Simulation summary

r2SCAN+rVV10 gives RuO4 adsorbed on a full inhibitor layer of acetylacetone (enol) (bound by Hacac → C5H7O2* + ½ H2; 2.7 per nm²) on clean copper (111) surface (lateral cell area: 1.48 nm²) (remark: the inhibitors move aside, over an unknown barrier) a shortest oxygen–copper distance, from the molecule to the surface of 1.98 Å, a height of the precursor Ru atom above the topmost heavy atom of the undisturbed layer of -1.1 Å and a Bader net charge of the adsorbate of -2.18 e.